Within PET-OMat-S (machine-learned potential), CuAl2-type FeGe2 (-2.4% uniaxial strain along [001]) is found to have a lowest zone-centre optic mode frequency (negative when imaginary) of 138.1 1/cm.